1. hydroxylated (101) surface of α-cristobalite SiO2, 4.9 OH nm⁻², all single silanols, reaction O-SiH(NMe2)2* + OH → O-Si(NMe2)2(OH)* + H (ligand's substitution by a radical; following O-H* + SiH(NMe2)3 → O-SiH(NMe2)2* + HNMe2; the grafted Si is bonded to one O of the surface), A = 1.63 nm² per surface cell: r2SCAN+rVV10 (remark: the surface has already gained unpaired spins) zero-point energy correction to the activation energy from the adsorbed state -0.06 eV, zero-point energy correction to the adsorption energy before reaction 0.09 eV
2. Σ3 (112)[1-10] symmetric tilt grain boundary in bcc Mo, tension normal to the boundary at 0 K, lateral lattice fixed, 20-site bicrystal, minimum width 2.7 Å, boundary spacing 13 Å, 450 eV cutoff: RPBE (remark: not checked against measurements; usually a few % past an instability) theoretical strength σth (maximum normal stress in tension) 36.7 GPa